## the reaction 4 TiF4(g) + 6 SiH2Cl2(g) → TiSi2(s) + 3 TiCl4(g) + 4 SiF4(g) + 6 H2(g)
optB88-vdW//rev-vdW-DF2 results
remark: this method missed its lab check, putting depositions too far uphill
ΔE_rxn (electronic): -4.51 eV
reaction Gibbs energy at 200 °C with all gaseous species at partial pressures of 1 bar: -5.31 eV
reaction Gibbs energy at 300 °C with all gaseous species at partial pressures of 1 bar: -5.45 eV
reaction Gibbs energy at 400 °C with all gaseous species at partial pressures of 1 bar: -5.60 eV

## reaction Ru(hfac)2(CO)2(g) + 5/2 CH3OH(g) + 6 O2(g) → Ru(s) + 6 CO2(g) + 17/2 CO(g) + 12 HF(g), hfac: hexafluoroacetylacetonate
RPBE//rev-vdW-DF2 results
remark: this method missed its lab check, putting depositions too far uphill
ΔE_rxn (electronic): -23.06 eV
reaction Gibbs energy at 200 °C with all gaseous species at partial pressures of 1 bar: -36.22 eV
reaction Gibbs energy at 300 °C with all gaseous species at partial pressures of 1 bar: -38.75 eV
reaction Gibbs energy at 400 °C with all gaseous species at partial pressures of 1 bar: -41.28 eV